Calculated properties

Within HSE06 on r2SCAN geometries, an O atom (bonded to 1 In, 1 Ga and 1 Zn at 1.84 to 2.05 Å) (the lower in coupling of 2 such) in amorphous InGaZnO4 with a low mass density of 4.75 g cm⁻³ (defect-free, melt-quenched sample 5) (remark: such values missed their lab check; a learned potential made the glass) is found to have a C_Q(¹⁷O) of 4.72 MHz.